Calculations on aqueous [Fe(C2H3N3)(OH)(H2O)4]²⁺ (octahedral, sextet, ligand bound by 1 ring N, protonated at ring N; ligand, in any protonation state: 1,2,4-triazole) with B3LYP-D4/C-PCM with 12 explicit outer waters yield an average distance between Fe and the coordinating ring N of the ligand of 2.112 Å, a mean bond length ⟨Fe–OH⟩ of 1.850 Å, an average Fe–OH₂ bond length of 2.123 Å, a total number of HBs donated to the outer solvating waters of 10 and a no. of H-bonds accepted from outer H₂O of 3.